Calculated properties

tetragonal Zr5NiZn4(101) (No. 123), 9.6 Å film
functional: r²SCAN
surface energy: 1.87 J/m2

TiVN (P21/c), (100) surface, 10.0 Å film
functional: r²SCAN
density of states within about 0.2 eV of the Fermi level: 0.691 states/eV per atom